Simulation summary

[r2SCAN + Boltzmann transport with a constant mean free path] Ni3P (I-4), at the r2SCAN equilibrium geometry (remark: this method missed its lab check; the bands' parts of the mean Hall coefficient nearly cancel, so unequal scattering could change even its sign; so anisotropic that a polycrystal's value can lie far from the mean): Hall carrier density at 295 K from the absolute value of the average Hall coefficient = 5.02 ×10²² cm⁻³, Hall-effect mobility at 295 K per nm of carrier mean free path = 0.747 cm2/V·s